Relaxed structures from a DFT study of a Ge vacancy near the interface of HfO2 on Ge(001)

They can include metastable forms and reference structures, such as a clean host or a free molecule. Learned potentials proposed many of the starting structures, and made any amorphous part.

A periodic cell (Ge87H4Hf37O86, charge +2), relaxed in r2SCAN:
214
Lattice="11.3521 0 0 0 11.3521 0 -0.0988 -0.4446 27.7928" pbc="T T T"
Ge 10.992 8.799 0.412
Ge 0.376 2.428 0.471
Ge 5.807 7.932 0.534
Ge 2.64 -0.004 0.638
Ge 3.271 4.963 0.641
Ge 8.101 5.493 0.559
Ge 8.675 0.006 0.67
Ge 5.077 3.188 0.677
Ge 9.761 7.013 1.676
Ge 7.024 9.785 1.719
Ge 4.138 6.86 1.947
Ge 4.154 1.349 1.971
Ge 10.049 1.406 2.039
Ge 1.436 4.065 1.961
Ge 1.239 9.854 1.959
Ge 6.882 4.063 2.067
Ge 11.24 5.582 3.142
Ge 8.413 8.396 3.245
Ge 5.609 11.185 3.219
Ge 2.698 8.364 3.261
Ge 8.456 2.72 3.359
Ge 2.728 2.65 3.473
Ge 5.571 5.568 3.467
Ge 11.291 11.235 3.479
Ge 7.024 1.232 4.693
Ge 9.86 4.202 4.708
Ge 1.289 6.937 4.667
Ge 4.158 9.804 4.676
Ge 9.809 9.768 4.742
Ge 4.153 4.112 4.817
Ge 7.003 7.027 4.773
Ge 1.345 1.273 4.899
Ge 5.62 2.671 6.132
Ge 2.699 5.552 6.144
Ge 11.253 8.35 6.118
Ge 11.251 2.758 6.184
Ge 8.441 5.598 6.153
Ge 5.535 8.408 6.178
Ge 2.799 11.185 6.212
Ge 8.409 11.19 6.15
Ge 9.803 1.293 7.545
Ge 7.012 4.137 7.521
Ge 4.22 1.29 7.591
Ge 1.341 4.153 7.603
Ge 4.065 6.981 7.588
Ge 9.867 6.973 7.591
Ge 1.321 9.745 7.553
Ge 6.972 9.831 7.578
Ge 5.55 5.555 8.929
Ge 11.284 11.204 8.943
Ge 5.598 -0.134 9.043
Ge 2.79 2.726 8.992
Ge 8.421 2.726 8.965
Ge 11.28 5.563 9.033
Ge 8.435 8.405 8.993
Ge 2.602 8.343 9.104
Ge 1.361 1.26 10.329
Ge 6.987 6.958 10.313
Ge 7.045 1.318 10.392
Ge 9.859 4.115 10.369
Ge 4.173 4.191 10.419
Ge 4.111 9.792 10.379
Ge 9.812 9.875 10.398
Ge 1.078 7.007 10.658
Ge 2.67 -0.177 11.848
Ge 0.014 2.682 11.794
Ge 5.625 2.737 11.825
Ge 8.508 5.656 11.755
Ge 5.568 8.375 11.77
Ge 8.571 0.019 11.918
Ge 2.697 5.59 11.905
Ge 10.134 7.158 12.918
Ge 6.984 9.942 13.035
Ge 4.108 1.32 13.092
Ge 7.229 4.08 13.106
Ge 1.129 9.796 13.238
Ge 1.321 4.118 13.291
Ge 4.126 7.047 13.267
Ge 10.098 1.366 13.412
Ge 5.883 5.697 14.333
Ge 5.532 -0.075 14.447
Ge 10.825 5.253 14.39
Ge 8.276 8.412 14.449
Ge 9.15 3.397 14.601
O 6.946 7.173 14.64
Ge 3.109 8.971 14.634
Ge 2.731 2.599 14.667
Ge 0.514 0.144 15.096
O 4.442 10.091 15.254
H 6.363 0.66 15.501
O 1.667 1.457 15.665
O 3.995 3.182 15.651
H 11.275 5.629 15.79
O 5.936 5.291 16.041
O 3.148 5.663 16.199
O 2.758 8.459 16.23
O 8.13 8.828 16.162
O 8.757 3.083 16.264
O 11.047 10.866 16.48
O 8.581 5.953 16.69
Hf 6.761 7.162 16.853
O 0.253 7.84 16.943
O 5.085 8.026 17.244
Hf 4.197 4.412 17.345
O 5.934 3.052 17.449
Hf 2.034 6.829 17.379
O 2.264 10.635 17.419
O 8.299 0.568 17.539
O 4.416 0.702 17.451
Hf 7.633 4.229 17.546
Hf 4.25 9.818 17.541
O 6.256 10.392 17.724
O 2.457 3.24 17.854
O 0.43 5.597 17.888
Hf 2.523 1.203 17.982
Hf 6.344 1.156 18.036
Hf 0.548 9.598 18.002
Hf 10.024 6.793 18.109
Hf 8.301 9.918 18.1
O 6.066 5.614 18.384
O 9.991 8.827 18.433
O 7.743 7.773 18.526
O 0.54 1.264 18.691
Hf 9.808 1.562 18.661
O 3.049 5.584 18.749
O 10.543 3.54 18.923
O 2.063 8.272 18.858
O 8.069 2.728 19.001
O 8.554 5.288 19.027
Hf 1.095 4.117 19.117
O 9.801 11.041 19.379
O 4.131 9.871 19.584
O 5.825 0.874 19.926
O 2.92 1.045 19.945
O 4.352 3.642 19.903
O 0.951 10.263 19.907
Hf 6.961 6.501 19.953
O 10.421 6.671 20.049
O 7.591 10.083 20.009
Hf 9.193 3.989 20.504
O 6.009 8.137 20.6
Hf 3.523 5.37 20.747
Hf 2.484 9.086 20.745
Hf 0.893 0.827 20.791
O 10.063 1.85 20.779
O 1.272 2.841 20.784
O 1.432 5.337 20.779
Hf 5.733 10.225 20.805
Hf 4.506 2.029 20.991
Hf 9.214 10.286 21.184
O 3.396 7.299 21.297
O 7.993 5.479 21.366
O 5.475 5.746 21.452
O 10.573 4.532 21.844
Hf 10.903 6.731 21.947
O 9.378 8.458 21.983
O 8.144 3.083 22.115
O 0.864 8.362 22.078
O 4.116 9.514 22.12
O 1.953 10.871 22.113
O 10.799 -0.186 22.213
O 8.18 0.178 22.348
O 5.383 0.31 22.363
Hf 5.128 7.689 22.418
O 3.236 1.76 22.549
Hf 1.096 3.989 22.49
O 3.137 4.405 22.506
O 5.407 3.144 22.58
Hf 6.815 4.543 22.736
Hf 9.565 1.789 22.809
O 6.719 9.248 22.774
O 0.265 2.122 23.232
Hf 3.575 -0.11 23.405
O 0.853 5.855 23.433
O 6.737 6.668 23.444
Hf 0.573 9.86 23.421
O 9.557 6.428 23.514
Hf 8.319 8.121 23.782
Hf 6.725 -0.212 23.935
Hf 3.862 3.208 24.004
O 4.563 7.47 24.361
O 10.276 9.077 24.439
O 2.35 9.844 24.391
O 9.49 3.289 24.473
O 8.964 0.86 24.595
O 1.827 3.696 24.559
O 7.313 4.468 24.736
O 4.947 10.414 24.717
O 6.483 1.628 24.867
O 0.142 -0.037 25.006
O 3.001 1.385 24.96
O 4.772 4.723 24.951
O 7.897 9.795 25.01
Hf 1.039 1.803 25.128
Hf 9.312 5.31 25.143
Hf 1.457 5.717 25.388
Hf 5.994 6.258 25.359
O 8.074 6.916 25.572
Hf 3.623 8.833 25.616
Hf 9.66 10.615 25.611
Hf 8.08 2.433 25.656
O 2.167 7.489 25.82
O 11.005 5.659 26.102
O 11.191 2.46 26.642
O 5.193 7.786 26.685
O 2.513 4.803 26.881
H 0.176 7.976 26.877
O 8.431 0.588 27.014
O 8.547 4.069 26.986
H 5.47 2.329 27.07
O 3.38 9.9 27.311
O 1.466 0.762 27.622
O 9.798 9.763 27.598
O 6.601 6.001 27.66

A periodic cell (Ge87H4Hf37O86, charge -1, net moment 1 μB), relaxed in r2SCAN:
214
Lattice="11.3521 0 0 0 11.3521 0 -0.0988 -0.4446 27.7928" pbc="T T T"
Ge 0.351 2.428 0.492
Ge 8.175 5.509 0.519
Ge 5.875 7.923 0.482
Ge 11.133 8.743 0.483
Ge 2.654 0.051 0.608
Ge 5.136 3.216 0.622
Ge 3.309 4.983 0.581
Ge 8.815 11.263 0.689
Ge 9.85 7.003 1.69
Ge 7.104 9.759 1.713
Ge 4.232 1.363 1.918
Ge 1.488 4.083 1.92
Ge 4.218 6.857 1.924
Ge 6.958 4.067 2.024
Ge 1.336 9.881 1.993
Ge 10.111 1.369 2.087
Ge 11.331 5.593 3.166
Ge 5.698 11.212 3.199
Ge 2.815 8.387 3.278
Ge 8.518 8.397 3.259
Ge 2.818 2.673 3.438
Ge 8.524 2.73 3.367
Ge 5.671 5.576 3.453
Ge 0.047 11.244 3.538
Ge 7.115 1.235 4.715
Ge 9.961 4.21 4.715
Ge 1.4 6.953 4.694
Ge 4.278 9.823 4.685
Ge 4.252 4.119 4.816
Ge 7.125 7.023 4.775
Ge 9.908 9.778 4.79
Ge 1.468 1.309 4.914
Ge 5.72 2.684 6.162
Ge 0.016 2.789 6.199
Ge 2.839 5.573 6.172
Ge 8.563 5.608 6.181
Ge 0.018 8.365 6.167
Ge 5.694 8.443 6.16
Ge 2.912 11.207 6.229
Ge 8.513 11.224 6.196
Ge 4.351 1.28 7.64
Ge 9.953 1.326 7.581
Ge 7.135 4.144 7.566
Ge 1.466 4.173 7.636
Ge 4.253 7.032 7.578
Ge 9.981 6.978 7.649
Ge 1.45 9.782 7.599
Ge 7.122 9.812 7.632
Ge 2.909 2.716 9.027
Ge 8.572 2.762 9.014
Ge 5.706 5.605 8.959
Ge -0.027 11.18 8.99
Ge 0.127 5.637 9.072
Ge 2.808 8.357 9.076
Ge 8.611 8.469 9.066
Ge 5.737 11.205 9.09
Ge 1.463 1.228 10.352
Ge 7.221 1.284 10.437
Ge 4.307 4.223 10.424
Ge 10.027 4.191 10.407
Ge 7.155 6.989 10.401
Ge 4.228 9.827 10.475
Ge 1.235 7.226 10.642
Ge 10.179 9.66 10.597
Ge 0.096 2.659 11.741
Ge 5.821 2.79 11.783
Ge 2.738 5.595 11.844
Ge 8.734 5.743 11.828
Ge 5.724 8.416 11.834
Ge 2.808 -0.109 11.921
Ge 8.683 -0.121 11.927
Ge 4.224 1.502 13.07
Ge 7.543 3.974 13.08
Ge 1.354 4.129 13.235
Ge 4.383 6.811 13.205
Ge 10.348 7.244 13.152
Ge 7.088 9.895 13.261
Ge 10.283 1.196 13.356
Ge 2.263 9.842 14.038
Ge 6.177 5.492 14.265
Ge 5.377 -0.105 14.392
Ge 10.868 5.166 14.429
Ge 9.405 3.163 14.511
Ge 8.426 8.279 14.555
Ge 2.764 2.714 14.656
O 7.042 7.052 14.74
Ge 0.599 0.205 15.055
O 3.934 10.329 15.068
Ge 3.804 7.487 15.493
H 6.074 0.494 15.636
O 1.68 1.607 15.71
O 3.807 3.454 15.822
H 0.05 5.278 15.853
O 6.08 5.135 16.058
O 9.003 2.828 16.284
O 3.209 6.049 16.404
O 2.644 8.51 16.403
O 8.221 8.619 16.372
O 10.882 -0.014 16.514
O 5.129 8.225 16.506
O 8.548 5.825 16.855
Hf 6.751 7.014 16.858
O 11.272 8.151 17.072
O 7.969 0.313 17.161
Hf 7.619 3.991 17.304
O 4.242 0.683 17.38
Hf 3.989 9.982 17.361
O 5.797 3.066 17.534
Hf 4.089 4.457 17.567
Hf 1.67 7.072 17.59
O 2.015 10.676 17.55
Hf 6.245 1.117 17.929
Hf 2.312 1.327 17.925
Hf 9.775 1.548 17.938
O 2.228 3.381 17.941
O 0.165 5.761 17.889
Hf 9.813 6.967 18.119
Hf 8.089 9.864 18.12
Hf 0.132 9.975 18.133
O 6.01 10.244 18.123
O 5.512 5.966 18.327
O 7.648 7.611 18.585
O 0.423 1.298 18.676
O 8.027 2.325 18.702
O 9.69 -0.244 18.845
O 10.316 3.487 18.796
O 2.686 5.68 18.82
O 9.808 8.841 18.985
Hf 0.817 4.249 19.134
O 7.758 4.796 19.063
O 1.565 8.363 19.052
O 3.849 9.767 19.399
O 5.666 0.946 19.806
O 4.212 3.785 19.802
O 2.804 1.128 19.882
O 9.962 6.257 19.961
Hf 6.675 6.364 19.951
O 7.639 10.221 20.096
O 0.458 10.409 20.105
Hf 8.981 3.851 20.425
O 5.932 8.164 20.51
Hf 5.611 10.226 20.476
O 1.195 3.01 20.723
O 1.138 5.52 20.843
Hf 3.281 5.47 20.781
Hf 2.328 9.15 20.772
Hf 0.809 0.995 20.937
O 10.09 1.644 20.851
Hf 4.395 2.096 20.891
Hf 9.526 10.275 20.9
O 7.814 5.388 21.347
O 3.269 7.388 21.294
O 5.263 5.776 21.46
O 10.375 4.418 21.767
Hf 10.768 6.668 21.795
O 9.389 8.493 21.838
O 4.128 9.6 21.932
O 7.997 2.976 22.038
O 0.764 8.284 21.989
O 1.909 10.847 22.052
O 5.354 0.35 22.208
O 10.777 -0.312 22.384
O 8.3 0.045 22.377
O 3.124 1.77 22.424
Hf 5.089 7.772 22.379
O 5.24 3.139 22.526
Hf 0.855 4.005 22.523
O 2.905 4.437 22.471
Hf 9.435 1.668 22.769
Hf 6.698 4.503 22.759
O 6.66 9.197 22.792
O 0.298 1.996 23.044
Hf 3.568 -0.102 23.3
O 6.683 6.702 23.33
O 9.464 6.439 23.362
Hf 0.58 9.723 23.426
O 0.633 5.832 23.45
Hf 6.712 -0.252 23.738
Hf 8.312 8.181 23.651
Hf 3.65 3.241 23.922
O 2.49 9.675 24.148
O 4.534 7.49 24.303
O 9.615 3.411 24.409
O 10.316 8.922 24.422
O 1.624 3.661 24.556
O 4.941 10.531 24.647
O 9.823 0.959 24.735
O 7.258 1.523 24.652
O 7.321 4.626 24.667
O 4.771 4.712 24.729
O 2.833 1.372 24.814
O 8.031 9.936 24.862
Hf 0.812 1.647 25.035
O 0.448 -0.374 25.143
Hf 9.269 5.389 25.052
Hf 6.007 6.284 25.257
Hf 1.358 5.709 25.387
O 8.04 7.044 25.445
Hf 3.594 8.814 25.586
Hf 9.817 10.475 25.619
O 2.122 7.487 25.74
Hf 8.662 2.296 25.8
O 10.929 5.719 26.122
O 10.986 2.331 26.648
O 5.191 7.78 26.64
O 2.546 4.843 26.803
O 8.621 4.107 26.916
O 8.619 0.467 26.995
H 5.531 2.376 27.008
H 0.381 7.949 26.974
O 3.287 9.966 27.187
O 1.475 0.834 27.606
O 6.691 6.022 27.573
O 9.918 9.665 27.599

A periodic cell (Ge87H4Hf37O86, charge +3, net moment 1 μB), relaxed in r2SCAN:
214
Lattice="11.3521 0 0 0 11.3521 0 -0.0988 -0.4446 27.7928" pbc="T T T"
Ge 0.358 2.463 0.506
Ge 8.182 5.519 0.531
Ge 5.9 7.934 0.515
Ge 11.139 8.759 0.468
Ge 2.657 0.106 0.6
Ge 5.146 3.229 0.627
Ge 3.324 4.987 0.655
Ge 8.83 11.248 0.714
Ge 9.876 7 1.675
Ge 7.116 9.767 1.724
Ge 4.243 1.384 1.923
Ge 4.236 6.88 1.942
Ge 1.497 4.087 1.961
Ge 6.966 4.073 2.025
Ge 1.338 9.917 1.97
Ge 10.129 1.371 2.087
Ge -0.006 5.606 3.171
Ge 8.533 8.386 3.233
Ge 5.707 11.221 3.186
Ge 8.537 2.739 3.349
Ge 2.827 8.421 3.252
Ge 2.825 2.67 3.448
Ge 5.687 5.585 3.451
Ge 0.057 11.25 3.534
Ge 7.128 1.241 4.687
Ge 9.963 4.218 4.697
Ge 1.436 6.97 4.667
Ge 4.298 9.834 4.67
Ge 9.929 9.752 4.743
Ge 4.269 4.12 4.791
Ge 7.142 7.031 4.758
Ge 1.477 1.308 4.908
Ge 5.733 2.693 6.128
Ge 2.872 5.585 6.145
Ge 0.047 8.365 6.129
Ge 5.706 8.439 6.145
Ge 8.527 11.183 6.123
Ge 0.011 2.793 6.171
Ge 8.572 5.62 6.156
Ge 2.941 11.224 6.197
Ge 9.94 1.278 7.493
Ge 7.139 4.159 7.513
Ge 1.489 9.779 7.533
Ge 4.354 1.31 7.6
Ge 1.479 4.188 7.571
Ge 4.314 6.992 7.573
Ge 10.011 6.988 7.603
Ge 7.134 9.829 7.59
Ge 0.075 -0.121 8.907
Ge 8.548 2.706 8.882
Ge 5.752 -0.121 9.022
Ge 2.904 2.761 8.97
Ge 0.098 5.607 9.032
Ge 5.785 5.597 9.004
Ge 2.863 8.388 9.018
Ge 8.636 8.458 9.013
Ge 10.074 3.995 10.245
Ge 1.54 1.23 10.314
Ge 7.163 1.352 10.364
Ge 4.26 4.252 10.383
Ge 7.296 6.986 10.431
Ge 4.33 9.795 10.395
Ge 10.095 9.859 10.431
Ge 1.403 7.106 10.515
Ge 0.138 2.615 11.721
Ge 8.781 5.408 11.693
Ge 8.717 0.055 11.826
Ge 5.61 2.719 11.757
Ge 5.741 8.341 11.79
Ge 2.827 11.14 11.806
Ge 2.841 5.662 11.938
Ge 7.246 4.016 12.954
Ge 7.064 10.057 12.966
Ge 4.092 1.404 13.149
Ge 1.33 9.678 13.136
Ge 1.25 4.242 13.196
Ge 10.119 1.383 13.386
Ge 4.301 7.043 13.365
Ge 10.371 5.256 13.636
Ge 6.202 5.774 14.213
H 10.426 6.625 14.296
Ge 5.542 -0.043 14.432
Ge 9.015 3.325 14.486
Ge 3.177 8.882 14.638
Ge 2.522 2.608 14.69
O 7.123 7.324 14.67
Ge 8.235 8.796 14.672
Ge 0.36 0.003 14.763
O 4.486 10.088 15.252
O 1.502 1.29 15.477
H 6.372 0.601 15.57
O 6.383 5.307 15.945
O 0.505 7.524 15.862
Ge 10.188 7.954 15.889
O 11.02 10.494 16.125
O 3.372 2.878 16.206
O 8.538 3.188 16.189
O 2.844 8.537 16.339
O 7.608 9.15 16.327
O 3.136 5.694 16.432
O 9.075 6.576 16.492
Hf 6.722 7.24 16.822
Hf 1.867 6.975 17.303
O 5.145 8.123 17.272
O 4.353 0.647 17.393
Hf 7.284 4.071 17.444
O 5.613 3.023 17.538
Hf 4.131 9.902 17.497
O 2.188 10.732 17.456
O 8.185 0.523 17.631
Hf 2.395 1.385 17.675
Hf 3.841 4.379 17.691
O 10.112 8.632 17.69
O 0.165 5.908 17.985
O 0.275 1.055 18.11
Hf 6.226 1.138 18.078
Hf 0.384 10.14 18.116
O 2.015 3.38 18.155
Hf 8.141 9.892 18.225
O 5.735 5.619 18.307
O 6.116 10.391 18.251
Hf 9.724 6.689 18.426
O 7.743 7.763 18.626
Hf 9.759 1.489 18.699
O 8.253 5.282 18.73
O 1.527 8.436 18.805
O 2.663 5.727 18.931
O 7.897 2.704 18.98
O 10.373 3.469 18.992
O 9.861 10.675 19.134
Hf 0.774 4.394 19.305
O 3.91 9.878 19.522
O 2.78 1.242 19.756
O 5.665 1.01 19.943
O 4.153 3.824 19.903
Hf 6.589 6.483 19.88
O 0.908 10.612 20.029
O 7.653 10.227 20.204
O 10.05 6.08 20.323
Hf 8.934 4.055 20.453
O 5.877 8.202 20.496
Hf 5.657 10.292 20.643
O 10.069 1.379 20.736
Hf 2.367 9.202 20.705
O 1.185 3.019 20.802
Hf 4.304 2.128 20.922
Hf 3.258 5.497 20.887
O 1.099 5.541 21.057
Hf 1.131 0.987 21.157
O 7.659 5.435 21.186
Hf 9.395 10.537 21.225
O 3.262 7.425 21.291
O 5.23 5.822 21.468
O 10.31 3.917 21.927
O 9.435 8.599 21.889
O 7.93 3.085 22.03
Hf 10.895 6.804 22.02
O 0.823 8.354 22.021
O 4.14 9.612 22.018
O 2.016 10.768 22.165
O 5.348 0.402 22.332
O 10.929 -0.294 22.442
O 2.962 1.709 22.374
Hf 5.068 7.809 22.406
O 8.293 0.31 22.493
O 5.172 3.157 22.605
Hf 0.88 3.98 22.633
O 2.909 4.459 22.582
Hf 6.636 4.54 22.729
O 6.679 9.296 22.724
Hf 9.545 1.989 22.839
O 0.353 1.986 23.187
O 9.404 6.425 23.346
O 6.68 6.76 23.308
Hf 3.612 -0.104 23.413
Hf 0.636 9.741 23.524
O 0.549 5.805 23.561
Hf 8.276 8.197 23.643
Hf 6.71 -0.166 23.861
Hf 3.69 3.303 24.039
O 4.538 7.503 24.325
O 2.502 9.745 24.312
O 9.507 3.419 24.444
O 10.338 8.934 24.45
O 7.257 4.684 24.621
O 9.652 0.98 24.7
O 1.642 3.678 24.657
O 4.987 10.493 24.726
O 2.958 1.42 24.869
O 7.033 1.574 24.885
O 4.711 4.752 24.88
O 8.017 9.929 24.855
Hf 9.221 5.404 25.088
O 0.404 -0.294 25.187
Hf 0.946 1.659 25.199
Hf 6.007 6.323 25.281
O 8.022 7.072 25.448
Hf 1.324 5.703 25.516
Hf 9.788 10.513 25.617
Hf 3.615 8.797 25.668
O 2.13 7.471 25.775
Hf 8.569 2.265 25.872
O 10.863 5.736 26.181
O 10.977 2.357 26.666
O 5.214 7.794 26.675
O 8.567 4.13 26.895
O 2.469 4.841 26.918
O 8.618 0.46 27.025
H 5.518 2.391 27.009
H 0.39 7.981 26.958
O 3.311 9.977 27.236
O 1.527 0.928 27.54
O 6.713 6.047 27.596
O 9.912 9.668 27.593

A periodic cell (Ge87H4Hf37O86, charge +3, net moment 1 μB), relaxed in r2SCAN:
214
Lattice="11.3521 0 0 0 11.3521 0 -0.0988 -0.4446 27.7928" pbc="T T T"
Ge 0.35 2.509 0.492
Ge 8.178 5.556 0.529
Ge 5.895 7.973 0.511
Ge 11.125 8.814 0.487
Ge 2.663 0.142 0.591
Ge 5.15 3.288 0.659
Ge 3.321 5.038 0.667
Ge 8.81 11.304 0.723
Ge 9.852 7.066 1.695
Ge 7.1 9.821 1.734
Ge 4.233 1.436 1.933
Ge 4.224 6.944 1.95
Ge 1.482 4.144 1.962
Ge 1.326 9.987 1.981
Ge 10.116 1.438 2.085
Ge 6.963 4.145 2.054
Ge 11.331 5.674 3.175
Ge 5.702 11.285 3.204
Ge 2.817 8.494 3.263
Ge 8.522 8.473 3.266
Ge 8.541 2.814 3.369
Ge 0.054 -0.014 3.544
Ge 2.82 2.738 3.459
Ge 5.679 5.665 3.47
Ge 7.12 1.326 4.701
Ge 9.963 4.298 4.725
Ge 1.4 7.058 4.671
Ge 4.282 9.909 4.686
Ge 4.256 4.204 4.812
Ge 7.132 7.109 4.784
Ge 9.91 9.877 4.779
Ge 1.466 1.398 4.934
Ge 5.733 2.777 6.149
Ge 2.826 5.671 6.143
Ge 0.023 8.472 6.145
Ge 2.931 -0.046 6.218
Ge 8.535 -0.011 6.184
Ge 0.022 2.897 6.216
Ge 8.569 5.702 6.185
Ge 5.693 8.524 6.164
Ge 4.346 1.399 7.618
Ge 9.947 1.456 7.602
Ge 7.152 4.228 7.551
Ge 1.469 4.302 7.64
Ge 4.257 7.076 7.556
Ge 9.995 7.094 7.628
Ge 1.465 9.88 7.561
Ge 7.128 9.94 7.58
Ge 5.691 5.635 8.944
Ge 0.065 -0.011 8.964
Ge 5.774 -0.007 9.027
Ge 2.905 2.843 9.012
Ge 2.843 8.481 9.027
Ge 8.584 8.556 9.015
Ge 8.606 2.933 9.065
Ge 0.121 5.787 9.09
Ge 7.094 7.097 10.297
Ge 1.484 1.398 10.381
Ge 7.229 1.416 10.39
Ge 4.299 4.277 10.448
Ge 4.28 9.942 10.354
Ge 10.063 9.944 10.445
Ge 10.091 4.365 10.504
Ge 1.401 7.276 10.614
Ge 5.649 8.459 11.724
Ge 2.846 -0.075 11.803
Ge 5.76 2.77 11.818
Ge 8.592 5.888 11.804
Ge 8.702 0.091 11.908
Ge 0.109 2.792 11.855
Ge 2.848 5.713 11.929
Ge 7.394 4.151 13.012
Ge 1.353 9.734 13.034
Ge 7.246 9.825 13.006
Ge 4.374 1.268 13.195
Ge 1.546 4.145 13.311
Ge 4.301 7.071 13.321
Ge 10.122 1.458 13.45
Ge 8.593 7.819 13.619
Ge 6.072 5.675 14.268
O 7.119 7.189 14.535
Ge 5.708 11.022 14.487
Ge 9.167 3.473 14.597
Ge 3.105 8.826 14.598
Ge 0.391 0.018 14.724
Ge 2.784 2.445 14.665
Ge -0.045 4.834 15.01
O 4.395 10.021 15.254
O 1.624 1.221 15.425
O 0.226 6.619 15.492
H 6.423 0.36 15.669
Ge 10.036 7.649 15.711
O 6.268 5.34 16.017
O 11.117 10.469 16.07
O 8.453 3.202 16.197
O 2.559 8.447 16.244
O 3.395 2.845 16.256
H 0.358 4.048 16.264
O 7.865 9.033 16.311
O 3.078 5.639 16.444
O 8.966 6.374 16.498
Hf 6.834 7.379 16.68
O 5.141 8.113 17.137
Hf 1.804 6.853 17.334
O 4.345 0.607 17.391
O 10.486 8.319 17.39
O 5.594 2.998 17.548
Hf 7.226 4.103 17.459
Hf 4.118 9.857 17.495
O 2.209 10.688 17.465
O 8.174 0.541 17.612
Hf 2.397 1.35 17.669
Hf 3.849 4.351 17.723
O 0.145 5.815 18.024
Hf 0.404 10.051 18.037
O 0.266 1.012 18.069
Hf 6.215 1.136 18.079
Hf 8.073 9.897 18.108
O 2.019 3.335 18.184
O 6.099 10.371 18.175
O 5.651 5.527 18.422
Hf 9.712 6.641 18.433
O 7.811 7.756 18.606
Hf 9.76 1.453 18.66
O 8.228 5.255 18.773
O 1.578 8.366 18.799
O 2.642 5.711 18.931
O 7.864 2.686 18.99
O 10.347 3.419 18.988
O 9.864 10.488 19.007
Hf 0.759 4.305 19.343
O 3.929 9.834 19.522
O 2.761 1.184 19.755
O 5.635 0.964 19.933
O 4.094 3.774 19.915
Hf 6.604 6.462 19.86
O 0.884 10.541 19.991
O 7.634 10.25 20.165
O 10.034 6.083 20.322
Hf 8.882 3.999 20.454
O 5.877 8.175 20.483
O 10.059 1.273 20.67
Hf 2.367 9.162 20.693
Hf 5.663 10.263 20.667
O 1.158 2.942 20.82
Hf 4.28 2.079 20.926
Hf 3.259 5.463 20.893
Hf 1.1 0.908 21.126
O 1.084 5.485 21.06
O 7.639 5.397 21.203
Hf 9.38 10.48 21.154
O 3.249 7.391 21.295
O 5.221 5.794 21.482
O 10.298 3.842 21.896
O 9.425 8.571 21.872
O 7.91 3.036 22.04
Hf 10.895 6.777 22.019
O 0.816 8.328 22.036
O 4.126 9.578 22.025
O 2.001 10.73 22.147
O 5.334 0.376 22.324
O 10.905 -0.308 22.414
O 2.948 1.672 22.383
Hf 5.063 7.777 22.401
O 8.288 0.253 22.466
O 5.16 3.124 22.588
Hf 0.862 3.927 22.646
O 2.888 4.42 22.577
Hf 6.618 4.511 22.746
O 6.668 9.279 22.698
Hf 9.539 1.929 22.83
O 0.33 1.953 23.228
O 9.4 6.412 23.34
O 6.678 6.745 23.316
Hf 3.596 -0.131 23.405
Hf 0.604 9.739 23.518
O 0.523 5.754 23.564
Hf 8.271 8.186 23.634
Hf 6.703 -0.18 23.849
Hf 3.696 3.277 24.033
O 4.531 7.498 24.324
O 2.463 9.76 24.331
O 9.489 3.398 24.429
O 10.305 8.939 24.444
O 7.264 4.663 24.638
O 9.55 0.956 24.688
O 1.653 3.656 24.667
O 4.975 10.462 24.711
O 4.733 4.744 24.829
O 2.984 1.402 24.88
O 6.955 1.577 24.866
O 7.978 9.903 24.863
Hf 9.23 5.389 25.083
O 0.352 -0.281 25.178
Hf 0.98 1.648 25.229
Hf 6.01 6.323 25.283
O 8.027 7.056 25.443
Hf 1.325 5.696 25.513
Hf 9.746 10.517 25.618
Hf 3.606 8.803 25.661
Hf 8.495 2.282 25.839
O 2.117 7.47 25.76
O 10.868 5.731 26.188
O 10.978 2.372 26.646
O 5.21 7.812 26.667
O 8.56 4.14 26.908
O 2.501 4.857 26.906
O 8.576 0.492 27.021
H 5.53 2.461 27.04
H 0.374 8.017 26.979
O 3.299 9.989 27.235
O 1.532 0.969 27.528
O 6.7 6.075 27.597
O 9.89 9.714 27.607
